Simulation summary

Crystal & Space group & System & Functional & Remark & Result & measured \\
\hline
In5P3AsSb & Cm & +1.5% biaxial strain in the (001) plane & r2SCAN & - & lowest optical phonon at the zone centre (negative if imaginary) 45.38 cm⁻¹ & - \\
ordered Hf$_{0.5}$Zr$_{0.5}$B & Amm2, No. 38 & - & HSE06 & - & calculated band gap 0.00 eV & - \\
B$_{3}$N$_{2}$P & Imm2, No. 44 & under biaxial strain of +3.6% in the (100) plane & GFN1-xTB (tight binding) & without LO-TO splitting & highest zone-center phonon 907 cm-1 & - \\
InSbSe$_{2}$ & P4/mmm, No. 123 & - & MACE-MPA-0 (machine-learned potential) & - & shear modulus (Hill average) 13.37 GPa; Young's modulus (Hill average) 36.18 GPa; elastic constant C11 60.30 GPa; elastic constant C12 50.53 GPa; elastic constant C13 15.05 GPa; elastic constant C33 88.37 GPa & - \\
ZrSn$_{3}$Te$_{7}$Se & Pm, No. 6 & - & rVV10 & - & bulk modulus 34 GPa & - \\
2H-zinc(II) sulfide & - & under biaxial strain of +1% in the (10$\bar{1}$0) plane & PET-OMAD-S (machine-learned potential) & - & mean lattice thermal conductivity at 300 K 38.03 W/(m K); lattice thermal conductivity across the c axis at 300 K 37.64 W/(m K); lattice thermal conductivity along the c axis at 300 K 38.79 W/(m K); mean lattice thermal conductivity at 300 K with a single isotope of each element 42.67 W/(m K) & unstrained ZnS (cubic, F-43m): thermal conductivity = 0.27 W/(cm K) (300 K); unstrained ZnS (wurtzite, P63mc): thermal conductivity = 27 W/(m K) (in the basal plane) \\
intermetallic Ba$_{2}$SrZn$_{2}$ & P$\bar{3}$m1, No. 164 & - & PBEsol & - & formation energy -0.06 eV/atom & - \\
strontium indium oxide (SrIn$_{2}$O$_{4}$) & Cmcm, No. 63 & - & HSE06 & - & calculated band gap 2.96 eV & SrIn2O4 (tunnel structure, Pnma): band gap = 3.6 eV \\
Y2ScInN4 & Cmmm & - & r2SCAN & - & lattice constant a 6.701 Å; lattice constant b 9.528 Å; lattice constant c 3.373 Å; density 6.071 g/cm³; mean distance to the nearest neighbour 2.336 Å; shortest distance from In to its first shell of neighbours 2.408 Å & - \\
In$_{2}$Ge$_{2}$S$_{7}$ & Fd$\bar{3}$m, No. 227 & - & vdW-DF2 & - & volume 23.3 Å³/atom & - \\
vanadium platinum nitride V$_{3}$PtN & Pm$\bar{3}$m, No. 221 & - & HSE06 & - & bulk modulus 286 GPa & - \\
hafnium tin platinum sulfide HfSnPtS$_{6}$ & P3m1, No. 156 & - & r2SCAN+rVV10 & without LO-TO splitting & highest zone-center phonon 367 cm-1 & - \\
SnPbCd$_{2}$SeTe$_{3}$ & Pm, No. 6 & - & MS0 & - & formation energy -0.34 eV/atom & - \\
W3MoS3Se5 & P3m1 & - & r2SCAN+rVV10 & - & volume 19.7 Å³/atom & - \\
rubidium silver zinc selenide RbAgZnSe$_{2}$ & Cmme, No. 67 & - & PBEsol & - & shear modulus (Hill average) 6.39 GPa; Young's modulus (Hill average) 17.38 GPa; Poisson's ratio (Hill average) 0.360; longitudinal speed of sound in a polycrystal 2.384 km/s; transverse speed of sound in a polycrystal 1.115 km/s; elastic Debye temperature 124.7 K & - \\
intermetallic TaZr$_{2}$W$_{2}$Mo & Amm2, No. 38 & - & PBEsol & - & lowest optical phonon at the zone centre (negative if imaginary) 108.7 cm⁻¹; electron-phonon coupling constant λ 1.088; electrons' mean free path at 300 K 3.474 nm & - \\